r²SCAN predicts that ScIn3S6 in R-3 has a CBM effective mass of 0.19 m_0.